Sn2PdAu3In3 (P3m1, trigonal), neutral V_In center (4-fold site), 36-atom cell, from the pure elements; r2SCAN (remark: doubtful: a reported test of magnetic order or of stability may not show what is said of it); formation energy 0.74 eV
ordered In0.5Ga0.5F3 (R-3, rhombohedral); PBEsol; K0 26 GPa
AlHg2CuTe4 (Pmn2_1, orthorhombic), Sn_Al center, 1 in 4; PBEsol (remark: doubtful); energy of substitution 1.12 eV
Ni2Si (Pmmn), (010) surface, 9.4 Å film; MGGAC; DOS within ~0.2 eV of EF 0.592 states/eV per atom